- monoclinic hafnium(IV) oxide [P21/c], S substituting for O adjacent to Zr substituting for Hf, net charge -1, electron spin 1/2, host O site with 3 bonds to Hf averaging 2.08 Å, symmetry close to C1: r²SCAN on HSE06 geometries spin population summed over all Hf atoms 0.26 electrons, spin population summed over all O atoms 0.29 electrons, spin population summed over all S atoms 0.02 electrons, spin population summed over all Zr atoms 0.43 electrons